Within mBEEF, Se_S in RbCrS2O8 (space group #147) (1 in 6) is found to have a net spin moment of the cell of 9 μB and a largest spin moment on one atom of 2.896 μB. Within BEEF-vdW, H_O in scheelite-type YVO4 (space group #88) (6.25% H) is found to have a net spin moment of the cell of 0.999 μB and a largest spin moment on one atom of 0.880 μB. C_O (3-fold site) in M-GdNbO4 (1 in 16) was studied in hybrid DFT (HSE06), where its net spin moment of the cell equals 30 μB and its largest spin moment on one atom equals 6.877 μB. Within hybrid DFT (HSE06), N_O in Rb7Au5O2 (space group #71) (1 in 4) is found to have a net spin moment of the cell of 1 μB and a largest spin moment on one atom of 0.535 μB. Within rSCAN, Nb_Ge in MgGeO3 ilmenite (1 in 8) is found to have a net spin moment of the cell of 1 μB and a largest spin moment on one atom of 0.787 μB. H_i^0 in Sr2RuRhO6 (space group #148) (30-atom cell) was studied in r2SCAN+D3(BJ)-ATM, where its net spin moment of the cell equals 8 μB and its largest spin moment on one atom equals 1.565 μB. Within r2SCAN+D4, Sr_Na in cubic NaO3Cl (1 in 8) is found to have a net spin moment of the cell of 1 μB and a largest spin moment on one atom of 0.076 μB. Within vdW-DF-C09, Sc_Ca in Ca2Ti3O8 (space group #12) (1 in 8) (remark: doubtful) is found to have a net spin moment of the cell of 0.069 μB and a largest spin moment on one atom of 0.006 μB. Within DFT (PBEsol), Sb_Mg in MgLaCuP2 (space group #156) (1 in 6) (remark: doubtful) is found to have a net spin moment of the cell of 0.394 μB and a largest spin moment on one atom of 0.024 μB. Within DFT (r2SCAN), hafnium-site vanadium in La2Hf3O9 (space group #197) (1 in 6) is found to have a net spin moment of the cell of 1 μB and a largest spin moment on one atom of 0.816 μB. Within hybrid DFT (HSE06), a neutral La vacancy in La2WO6 (space group P21/c) (36-atom cell) (remark: doubtful: two programs disagree under PBEsol) is found to have a net spin moment of the cell of 1 μB. Within TM, Ir substituting for Si in orthorhombic MgSiN2 (space group Pna21) (1 in 8) is found to have a net spin moment of the cell of 1 μB and a largest spin moment on one atom of 0.511 μB. P_C in LaCO (space group #12) (1 in 8) was studied in DFT (r2SCAN), where its net spin moment of the cell equals 1 μB and its largest spin moment on one atom equals 0.213 μB. Within rVV10, Mn_Ta in TaS2 (space group #166) (1 in 8) (remark: doubtful) is found to have a net spin moment of the cell of 1.502 μB. Within BEEF-vdW, W substituting for Mg in Mg2C3 (space group C2/m) (1 in 16) (remark: doubtful: the cell isn't fully relaxed) is found to have a net spin moment of the cell of 1.243 μB and a largest spin moment on one atom of 0.803 μB. V_Tl^0 in Fr2TlTaO4 (space group #44) (32-atom cell) was studied in r2SCAN+D3(BJ), where its net spin moment of the cell equals 1 μB and its largest spin moment on one atom equals 0.170 μB. Within mBEEF, V substituting for Mn in TiMnO4 (space group I-4m2) (1 in 5) is found to have a net spin moment of the cell of 13 μB and a largest spin moment on one atom of 3.007 μB. Within DFT (r2SCAN), Te substituting for Br (next to 5 Cs and 1 Rb) in Cs3RbBr4 (space group Cmmm) (1 in 16) is found to have a net spin moment of the cell of 1 μB. Within DFT (r2SCAN), a neutral Al vacancy in FeAlF6 (space group R-3) (32-atom cell) is found to have a net spin moment of the cell of 17 μB and a largest spin moment on one atom of 4.213 μB. Hf_Bi in a sheet of NiBi2F8 (1 in 6) was studied in DFT (PBEsol) (remark: not the ground state), where its net spin moment of the cell equals 5 μB and its largest spin moment on one atom equals 1.469 μB. F_i^0 in α-cristobalite BeF2 (48-atom cell) was studied in DFT (r2SCAN), where its net spin moment of the cell equals 1 μB and its largest spin moment on one atom equals 0.325 μB. Within hybrid DFT (HSE06), a neutral In vacancy (4-fold site) in CuIn4MnSe8 (space group R3m) (28-atom cell) is found to have a net spin moment of the cell of 5.006 μB and a largest spin moment on one atom of 3.998 μB. S_O (next to 1 Co) in Sr4TiCoO8 (space group #65) (1 in 16) was studied in r2SCAN+rVV10, where its net spin moment of the cell equals 2 μB and its largest spin moment on one atom equals 0.823 μB. Ru_S (site 2 of 3) in HfS3 (space group #11) (8.33% Ru) was studied in r2SCAN+rVV10, where its net spin moment of the cell equals 2 μB and its largest spin moment on one atom equals 1.218 μB. Ca substituting for Na in NaLi2CrO4 (space group I-42m) (1 in 4) was studied in DFT (r2SCAN), where its net spin moment of the cell equals 5 μB and its largest spin moment on one atom equals 1.190 μB. Within r2SCAN+D3(BJ)-ATM, a neutral H vacancy (site 3 of 3) in LiH3NI (space group P21) (24-atom cell) is found to have a net spin moment of the cell of 1 μB. Within vdW-DF2, Cr substituting for Si in Cu2ZnSiSe4 (space group Pmn21) (1 in 4) is found to have a net spin moment of the cell of 2 μB and a largest spin moment on one atom of 2.593 μB. Within DFT (PBEsol), La_Ta in rhombohedral double perovskite Ba2BiTaO6 (1 in 4) (remark: doubtful: the moment doesn't fit the electron count, so bands are partly filled on this k-mesh) is found to have a net spin moment of the cell of 1.407 μB and a largest spin moment on one atom of 0.132 μB. Mn_Cu in delafossite CuGaO2 (14.3% Mn) was studied in GAM, where its net spin moment of the cell equals 4.074 μB and its largest spin moment on one atom equals 4.051 μB. Within WC, Cd_P in wurtzite-derived Mg2PN3 (25% Cd) is found to have a net spin moment of the cell of 3 μB and a largest spin moment on one atom of 0.749 μB. Er_Sc in thortveitite (Sc2Si2O7) (1 in 8) was studied in PBEsol+SOC (remark: doubtful), where its net spin moment of the cell equals 2.852 μB, its largest spin moment on one atom equals 2.738 μB and its largest orbital moment on one atom, in size equals 3.106 μB. Cr_Mg in MgB4 (space group #62) (1 in 8) was studied in DFT (r2SCAN) (remark: doubtful: the moment doesn't fit the electron count, so bands are partly filled on this k-mesh), where its net spin moment of the cell equals 4.222 μB and its largest spin moment on one atom equals 3.515 μB.